DFT results

La2Ni2Ga (space group Immm) / DFT-r2SCAN / resistivity times mean free path along worst axis: 17.5 ×10⁻¹⁶ Ω m²
CrMo<sub>2</sub>W<sub>6</sub> (space group Fmmm) / DFT-r2SCAN / resistivity times mean free path along worst axis: 10.1 ×10⁻¹⁶ Ω m²
Ru<sub>5</sub>V<sub>4</sub>Sc (space group P4/mmm) / DFT-r2SCAN / resistivity times mean free path along worst axis: 56.5 ×10⁻¹⁶ Ω m²
GaNi<sub>7</sub>Si<sub>2</sub> (space group I4/mmm) / DFT-r2SCAN / resistivity times mean free path along worst axis: 19.1 ×10⁻¹⁶ Ω m²
C14 TaCo2 (space group P63/mmc) / DFT-r2SCAN / resistivity times mean free path along worst axis: 14.5 ×10⁻¹⁶ Ω m² / spin polarisation of current: 16 %
AuPd<sub>8</sub>Sc<sub>2</sub> (space group C2/m) / DFT-r2SCAN / resistivity times mean free path along worst axis: 19.4 ×10⁻¹⁶ Ω m²
InAuMg<sub>2</sub>La (space group I4mm) / DFT-r2SCAN / resistivity times mean free path along worst axis: 17.7 ×10⁻¹⁶ Ω m²
Zn<sub>4</sub>Co<sub>3</sub> (space group I4/mmm) / DFT-r2SCAN / resistivity times mean free path along worst axis: 15.9 ×10⁻¹⁶ Ω m² / spin polarisation of current: 72 %
Zr<sub>2</sub>MgY (space group P4mm) / DFT-r2SCAN / resistivity times mean free path along worst axis: 27.9 ×10⁻¹⁶ Ω m² / spin polarisation of current: -13 %
Zr2VRh (space group P4/mmm) / DFT-r2SCAN / resistivity times mean free path along worst axis: 21.9 ×10⁻¹⁶ Ω m²
V<sub>4</sub>Y<sub>3</sub>SrO<sub>16</sub> (space group P-4m2) / DFT-r2SCAN / resistivity times mean free path along worst axis: 108 ×10⁻¹⁶ Ω m² / spin polarisation of current: -100 %
CuNiFe<sub>2</sub> (space group P4mm) / DFT-r2SCAN / resistivity times mean free path along worst axis: 11.1 ×10⁻¹⁶ Ω m² / spin polarisation of current: 64 %
Ti5Ir6Cu (space group Immm) / DFT-r2SCAN / resistivity times mean free path along worst axis: 52.1 ×10⁻¹⁶ Ω m²
Ir<sub>2</sub>RhZr<sub>3</sub> (space group Immm) / DFT-r2SCAN / resistivity times mean free path along worst axis: 40.8 ×10⁻¹⁶ Ω m²
AgZn8 (space group C2/m) / DFT-r2SCAN / resistivity times mean free path along worst axis: 13.9 ×10⁻¹⁶ Ω m²
Pt<sub>6</sub>YCa<sub>5</sub> (space group Cmmm) / DFT-r2SCAN / resistivity times mean free path along worst axis: 26.5 ×10⁻¹⁶ Ω m²
CdPd<sub>6</sub>Ce (space group P4/mmm) / DFT-r2SCAN / resistivity times mean free path along worst axis: 31.3 ×10⁻¹⁶ Ω m²
CaGa2Sb2 (space group R-3m) / r²SCAN+rVV10 / resistivity times mean free path along worst axis: 299 ×10⁻¹⁶ Ω m²
OsNi<sub>3</sub>Ce<sub>2</sub> (space group R-3m) / DFT-r2SCAN / resistivity times mean free path along worst axis: 12.8 ×10⁻¹⁶ Ω m²
Bi<sub>2</sub>Hg (space group I4/mmm) / r²SCAN+rVV10 / resistivity times mean free path along worst axis: 12.2 ×10⁻¹⁶ Ω m²
Ti<sub>7</sub>As<sub>2</sub>S<sub>2</sub> (space group Imm2) / DFT-r2SCAN / resistivity times mean free path along worst axis: 43.3 ×10⁻¹⁶ Ω m²
TiHfMg (space group Cmcm) / DFT-r2SCAN / resistivity times mean free path along worst axis: 24.6 ×10⁻¹⁶ Ω m²
PdY<sub>5</sub>S<sub>4</sub> (space group C2/m) / DFT-r2SCAN / resistivity times mean free path along worst axis: 45.8 ×10⁻¹⁶ Ω m²
Ir<sub>2</sub>NiBa (space group R3m) / DFT-r2SCAN / resistivity times mean free path along worst axis: 586 ×10⁻¹⁶ Ω m²
Ag<sub>4</sub>Ca<sub>5</sub> (space group P2<sub>1</sub>/c) / DFT-r2SCAN / resistivity times mean free path along worst axis: 25.1 ×10⁻¹⁶ Ω m²
Ni<sub>4</sub>S (space group P-42<sub>1</sub>c) / DFT-r2SCAN / resistivity times mean free path along worst axis: 27.8 ×10⁻¹⁶ Ω m²
Zn<sub>5</sub>ScCa<sub>4</sub> (space group P4/mmm) / DFT-r2SCAN / resistivity times mean free path along worst axis: 15.3 ×10⁻¹⁶ Ω m²
NbCaSr<sub>2</sub>O<sub>6</sub> (space group P2<sub>1</sub>/c) / DFT-r2SCAN / resistivity times mean free path along worst axis: 148 ×10⁻¹⁶ Ω m² / spin polarisation of current: -100 %
Al<sub>2</sub>GaZn<sub>5</sub> (space group Immm) / DFT-r2SCAN / resistivity times mean free path along worst axis: 9.66 ×10⁻¹⁶ Ω m²
V4CuAlC2 (space group P-6m2) / DFT-r2SCAN / resistivity times mean free path along worst axis: 40.3 ×10⁻¹⁶ Ω m²
Ag<sub>3</sub>K<sub>2</sub>F<sub>8</sub> (space group P4/mmm) / DFT-r2SCAN / resistivity times mean free path along worst axis: 125 ×10⁻¹⁶ Ω m²
AlGa<sub>2</sub>Zn<sub>3</sub> (space group P6<sub>3</sub>/mmc) / DFT-r2SCAN / resistivity times mean free path along worst axis: 7.51 ×10⁻¹⁶ Ω m²